Calculations on BaCuGe<sub>2</sub> (R-3m) with DFT-r2SCAN yield an atomic volume of 22.9 Å^3/atom. With MACE-MPA-0 (machine-learned potential), we obtain for TiSi2-type Al<sub>2</sub>Ru (-1% equibiaxial strain in (100)) an atomic volume of 13.6 Å^3/atom. Calculations on Ge<sub>3</sub>O<sub>6</sub>Sn (R-3) with DFT-PBEsol yield an atomic volume of 12.1 Å^3/atom. Calculations on SrCaN4 (C2) (+2% uniaxial strain along [010]) with DFT-PBEsol yield an atomic volume of 13.7 Å^3/atom. With DFT-PBEsol, we obtain for Ca3Mg (Pm-3m) an atomic volume of 35.3 Å^3/atom. With DFT-PBEsol, we obtain for CdHg2MgSSe3 (Pm) an atomic volume of 27.0 Å^3/atom. With DFT-r2SCAN, we obtain for AsSbSr<sub>2</sub>Zn (Cmc2<sub>1</sub>) an atomic volume of 30.2 Å^3/atom. Calculations on In3Al2NAs4 (R3m) with PET-OMAD-S (machine-learned potential) yield an atomic volume of 23.2 Å^3/atom. With DFT-r2SCAN, we obtain for F<sub>6</sub>LiPtRb (P312) an atomic volume of 16.5 Å^3/atom. With PET-OMat-S (machine-learned potential), we obtain for GaHfPtRh (I-4m2) an atomic volume of 16.0 Å^3/atom. With DFT-PBEsol, we obtain for Mo<sub>3</sub>Nb<sub>2</sub>Ta (Cmmm) an atomic volume of 16.3 Å^3/atom. With optB88-vdW, we obtain for Ca2LaTaO6 (R-3) (at 5 GPa) an atomic volume of 14.0 Å^3/atom.